Simulation summary

With DFT-r2SCAN, we obtain for K2Cu2TiS4 [No. 132] a wave-like tunneling fraction of the lattice thermal conductivity at room temperature calculated with r2SCAN of 8 %, a max/min LTC anisotropy at room temperature (DFT-r2SCAN + BTE) of 2.05, a 300 K lattice thermal conductivity (LTC) in the lowest-κ direction from r2SCAN Boltzmann transport calculations of 1.09 W m⁻¹ K⁻¹, a r2SCAN average phonon linewidth-to-frequency ratio at room temperature of 2.9 %, a lattice contribution to the thermal conductivity at room temperature, maximized over direction (Boltzmann equation, r2SCAN functional) of 2.23 W m⁻¹ K⁻¹ and a thermal-conductivity-weighted median phonon mean free path at room temperature from r2SCAN BTE calculations of 14.4 nm.